DFT results

β-HgS in F-43m, +0.75% biaxial strain in the (001) plane | r²SCAN | density: 7.359 g cm⁻³ | nearest-neighbor distance averaged over all atoms: 2.574 Å | distance from mercury to the closest atom in its first coordination shell: 2.574 Å | maximum first-shell Hg–neighbour separation r$_{max}$: 2.574 Å | (001) out-of-plane strain: -1.198 % [experiment: unstrained HgS (β, F-43m): density 7730 kg/m³ (298 K)]
Cu$_3$CaSiGe$_3$O$_{12}$ in R$\bar{3}$ | PBEsol+DMFT | highest long-lived on-site d-electron moment in the paramagnetic (PM) phase: 0.861 μB | largest instantaneous d-shell moment m$_{inst}$: 0.939 μB
La$_2$NAs in P4/nmm | HSE (remark: doubtful: it includes the strain energy of another functional's geometry) | formation energy from the elements: -1.6 eV atom⁻¹
MnCo in P3m1, ε$_{biax}$ = +2.4% in the (10$\bar{1}$0) plane | TPSS | net spin moment: 0.8 μ_B/atom